At the transition-state theory on r2SCAN+rVV10 level, the reaction [C2H3O2]* + MoCl5 → Cl* + [C2H3O2]MoCl4* at a full inhibitor layer of acetic acid (bound by AcOH → C2H3O2* + ½ H2; 7.6 per nm²), less one molecule per cell, on bare Ru(0001) slab (1.57 nm² supercell, gas pressure 10 Pa) (remark: not checked against measurements; from a constrained structure, not a true saddle; the adsorbed precursor is ionized, so this holds only at about one per cell; the top may be a constrained point on the way into the layer; with estimated vibrations) shows an activation energy for reaction out of the adsorbed state from the Arrhenius equation at 400 °C of 0.58 eV, a log10 of the attempt frequency for reaction from the adsorbed state in s⁻¹ at 400 °C of 12.1, a log10 k_fwd (k_fwd in s⁻¹, adsorbed reactant) at 400 °C of 7.7 and a lg(r_f / s⁻¹) per site, reverse reaction excluded, T = 400 °C of 4.1.
According to transition-state theory on r2SCAN+rVV10, the reaction O-H* + HfCl4 → O-HfCl3* + HCl on amorphous HfO2 with 6.7×10¹⁴ OH/cm² (1.19 nm² supercell, gas pressure 10 Pa) (remark: this method missed its lab check on sticking probabilities; one patch of a glass that a learned potential made) has an activation energy for reaction out of the adsorbed state from the Arrhenius equation at 250 °C of 1.09 eV, a log10 of the attempt frequency for reaction from the adsorbed state in s⁻¹ at 250 °C of 12.5, a log10 k_fwd (k_fwd in s⁻¹, adsorbed reactant) at 250 °C of 1.9, a log10 of the backward rate constant (s⁻¹) at 250 °C of 10.5 and a base-10 logarithm of the reactive sticking coefficient, 250 °C of 0.0.
According to transition-state theory on rev-vdW-DF2//r2SCAN+rVV10, the reaction O-H* + HfCpCl3 → O-Hf(C5H5)Cl2* + HCl (HfCpCl3 = trichloro(cyclopentadienyl)hafnium) on methylated amorphous SiO2 (a model of SiOCH), with 2.8 Si-CH3 and 1.4 OH per nm² (1.45 nm² cell, gas at 10 Pa) (remark: this method missed its lab check on sticking probabilities; one patch of a glass that a learned potential made; the slab may have a lower form) has an activation energy for reaction out of the adsorbed state from the Arrhenius equation at 250 °C of 0.25 eV, a log10 k_fwd (k_fwd in s⁻¹, adsorbed reactant) at 250 °C of 10.4, a log10 of the backward rate constant (s⁻¹) at 250 °C of 9.1 and a base-10 logarithm of the reactive sticking coefficient, 250 °C of -3.3.
According to transition-state theory on optB88-vdW//r2SCAN+rVV10, the reaction C3H7O* + H2 → iPrOH + H* at a full inhibitor layer of isopropanol (bound by iPrOH + OH* → C3H7O* + H2O; 3.6 per nm²) on amorphous Al2O3 with 7.2 OH per nm² (1.11 nm² cell, gas at 10 Pa) (remark: r2SCAN+rVV10 missed its lab check on layers' densities and losses; one patch of a glass that a learned potential made; the slab has a lower form) has an activation energy for reaction out of the adsorbed state from the Arrhenius equation at 250 °C of 1.67 eV, a log10 k_fwd (k_fwd in s⁻¹, adsorbed reactant) at 250 °C of -4.4, a log10 of the backward rate constant (s⁻¹) at 250 °C of 13.0, an Arrhenius activation energy for desorption of the gaseous product at 250 °C of 0.95 eV, a log10 k in s⁻¹ for the product desorption step at 250 °C of 9.0 and a base-10 logarithm of the reactive sticking coefficient, 250 °C of -22.1.
At the transition-state theory on HSE06-D3(BJ)//r2SCAN+rVV10 level, the reaction MoCl4* + H2 → MoHCl3* + HCl on β-Si3N4(0001) with 6.0 OH and 6.0 NH per nm², carrying the product of O-H* + MoCl5 → O-MoCl4* + HCl (1.50 nm² supercell, gas pressure 10 Pa) (remark: not checked against measurements; the precursor's own reaction is doubtful; the slab has a lower form) shows an activation energy for reaction out of the adsorbed state from the Arrhenius equation at 250 °C of 0.91 eV, a log10 k_fwd (k_fwd in s⁻¹, adsorbed reactant) at 250 °C of -0.2, a log10 of the backward rate constant (s⁻¹) at 250 °C of 7.4, an Arrhenius activation energy for desorption of the gaseous product at 250 °C of 0.29 eV, a log10 k in s⁻¹ for the product desorption step at 250 °C of 12.2 and a base-10 logarithm of the reactive sticking coefficient, 250 °C of -12.2.
According to transition-state theory on rev-vdW-DF2//r2SCAN+rVV10, the reaction Zr(NMe2)4 → C8H23N4Zr* + H* (by C-H scission; Zr(NMe2)4 = tetrakis(dimethylamido)zirconium) at a full inhibitor layer of butanethiol (bound by BuSH → C4H9* + S* + ½ H2; 2.7 per nm²) on bare W(110) slab (1.48 nm² supercell, gas pressure 10 Pa) (remark: not checked against measurements; with estimated vibrations) has an activation energy for reaction out of the adsorbed state from the Arrhenius equation at 250 °C of 0.34 eV, a log10 k_fwd (k_fwd in s⁻¹, adsorbed reactant) at 250 °C of 4.7, a log10 of the backward rate constant (s⁻¹) at 250 °C of 9.1 and a base-10 logarithm of the reactive sticking coefficient, 250 °C of -10.4.
At the transition-state theory on optB88-vdW//r2SCAN+rVV10 level, the reaction RuO4 → RuO3* + O* at a full inhibitor layer of butylphosphonic acid (bound by BuPO3H2 → PC4H10O3* + ½ H2; 5.4 per nm²), less one molecule per cell, on bare Cu(111) (1.48 nm² cell, gas at 10 Pa) (remark: not checked against measurements; from a constrained structure, not a true saddle; the adsorbed precursor is ionized, so this holds only at about one per cell; the inhibitors move aside, over an unknown barrier; the reference layer relaxed to a lower form; the top may be a constrained point on the way into the layer; with estimated vibrations) shows an activation energy for reaction out of the adsorbed state from the Arrhenius equation at 250 °C of 0.76 eV, a log10 k_fwd (k_fwd in s⁻¹, adsorbed reactant) at 250 °C of 4.8 and a lg(r_f / s⁻¹) per site, reverse reaction excluded, T = 250 °C of 0.2.
At the transition-state theory on optB88-vdW//r2SCAN+rVV10 level, the reaction Mo(cht)(CO)3 → Mo(cht)(CO)2* + CO* (Mo(cht)(CO)3 = tricarbonyl(cycloheptatriene)molybdenum) at a full inhibitor layer of butylphosphonic acid (bound by BuPO3H2 → PC4H10O3* + ½ H2; 5.6 per nm²) on pristine (100) surface of TiN (1.78 nm² supercell, gas pressure 10 Pa) (remark: not checked against measurements; a surface atom is drawn up, over an unknown barrier; from a constrained structure, not a true saddle; its electronic state is in doubt; with estimated vibrations) shows an activation energy for reaction out of the adsorbed state from the Arrhenius equation at 250 °C of 9.03 eV, a log10 k_fwd (k_fwd in s⁻¹, adsorbed reactant) at 250 °C of -76.2 and a base-10 logarithm of the reactive sticking coefficient, 250 °C of -89.7.